Compound  Space group  Functional  Remark  Result
ordered Ba0.5Sr0.5HfO3  Cmcm  PBE  -  electron effective mass 0.55 m_0
Y2Ni2Ge  Immm  PET-OMat-S (machine-learned potential)  without LO-TO splitting  highest phonon wavenumber at q = 0 (without LO–TO splitting) 226 1/cm